Calculated properties

t-Hf0.5Zr0.5O2 (100) slab in vacuum (P42/nmc, 8 cation layers), indexed on a 3.6 × 3.6 × 5.2 Å cell, Hf and Zr in alternate planes, at -3% biaxial strain, bare | r2SCAN+rVV10 (remark: not checked against measurements; the film left that phase as it relaxed, and what it became depends on the search) | excess stress per face along the cell's 5.03 Å edge (positive if tensile): -0.57 N/m | magnitude of the shear excess stress per face along the cell's 5.03 Å edge: 0.00 N/m